Task: estimate the r2SCAN shifted to the HSE06 gap result for AgLiN2O6 (C2/c).
Answer: refractive index at 27° from [001] at a wavelength of 589 nm 1.51, b-axis refractive index at 589 nm 1.92 and refractive index at 589 nm in a direction 42° from the a axis 1.94

Q: What does r2SCAN+rVV10 shifted to the HSE06 gap give for LiAsBr4 (C2/c)?
A: The b-axis refractive index at 589 nm is 2.34, the refractive index along the a axis at 589 nm is 2.40 and the n(589 nm, E ⊥ ab) is 2.57.

Task: estimate the r2SCAN+U+rVV10 shifted to the HSE06 gap result for BrCl5Cs2Mo (I4mm).
Answer: refractive index at 589 nm (E ⊥ c) 2.07 and refractive index nc at 589 nm 1.94

Task: estimate the r2SCAN shifted to the HSE06 gap result for BaPd3F9 (C2221).
Answer: refractive index along the a axis at 589 nm 1.92, b-axis refractive index at 589 nm 2.21 and refractive index nc at 589 nm 2.23